Calculated properties

Crystal  Symmetry  System  Theory  Remark  Result
Mo2NbSe8W  #25  -  PET-OMat-S (machine-learned potential)  doubtful: it includes the strain energy of another functional's geometry  E_mix (ref. NbW3Se8 and NbMo3Se8, both Pmm2) 2.374 meV atom⁻¹
MnP-type NiSi  Pnma  neutral Si-on-Ni antisite, 32-atom cell, Ni-rich  r2SCAN  doubtful: it includes the strain energy of another functional's geometry  energy of formation 3.77 eV
Co4Ni3Si4V  #6  point defect Cu_{Co} (site 4 of 4), 25% Cu doping  PBEsol  -  unit-cell edge length a 4.935 Å; lattice parameter b 3.674 Å; cell parameter along the c axis 7.240 Å; average bond length at the dopant site (13 nearest neighbors) 2.571 Å; ΔV_atom/V_atom 2.078 %
Ge  Ia-3  -  GFN1-xTB (tight binding)  -  DOS near EF (about ±0.4 eV) 0.256 states/eV per atom